First-principles data

In5P2AsSb2 in Imm2, (100) facet, 8.7 Å thick film by r²SCAN -> ionization potential 5.1 eV
PtSiS, (100)-oriented film, approx. thickness 9 Å, O instead of the outermost S by GGA-PBEsol -> ionization potential 5.3 eV
cubic Li2S, (110) facet, 22.1 Å thick film by GGA-PBEsol -> ionization potential 5.4 eV
AuK5Cl4 in C2/m, (010) facet, 6.7 Å thick film by HISS+SOC -> ionization potential 5.0 eV
ZnCa2N2 in I4/mmm, (100) facet, 3.6 Å thick film by DFT-LDA -> ionization potential 2.0 eV
Sn3Sr2O8 in C2/m, (110) facet, 16.7 Å thick film by HSE -> ionization potential 6.5 eV
Y2Sc2AlN5 in C2/m, (100) surface, 14.1 Å film by HSE -> ionization potential 2.9 eV
Pb2STe in R3m, (11-20) facet, 6.4 Å thick film by GGA-PBEsol -> ionization potential 4.6 eV
BaN6 in P21/m, (010) surface, 10.8 Å film by MS1 -> ionization potential 5.3 eV
CuC4N2H4Cl2, neutral C-on-N antisite in a sheet, 26-atom cell by r2SCAN+rVV10 -> ionization potential 6.0 eV
BiAuTe in P213, (001) facet, 3.4 Å thick film by HSE -> ionization potential 5.1 eV
Ti2CaSrO6 in I-42m, (100) facet, 5.4 Å thick film by LDA+U -> ionization potential 5.7 eV